Simulation summary

ordered Mg0.5Zn0.5Se (Pmn2_1); r²SCAN+D3(BJ); conduction-band effective mass 0.17 m0
Ti2PtSi2(100) surface (P4/mbm), 9.3-Å-thick slab; r2SCAN meta-GGA; specific surface energy 2.12 J/m2